Simulation summary

Calculations on Ti3Co3Ge2Si (P-6, #174) with revPBE yield a mean density of states in a window of roughly ±0.4 eV centred on EF of 0.730 states/eV per atom.
With DFT (LDA), we obtain for a freestanding sheet of ordered Sn0.25Ge0.75Se (P21/m, #11) (1 layer) (remark: doubtful: it includes the strain energy of another functional's geometry) a ΔEf of -0.1 eV per atom.